orthorhombic CsRhUS3 (Cmcm) | r²SCAN+rVV10 | mean atoms-in-molecules (AIM) charge on Cs: 0.80 e | mean atoms-in-molecules (AIM) charge on Rh: 0.05 e | mean atoms-in-molecules (AIM) charge on U: 1.98 e | mean atoms-in-molecules (AIM) charge on S: -0.95 e
CsPu2Cl11 (Ibam) | r²SCAN+U | mean atoms-in-molecules (AIM) charge on Cs: 0.92 e | mean atoms-in-molecules (AIM) charge on Pu: 2.31 e | mean atoms-in-molecules (AIM) charge on Cl: -0.50 e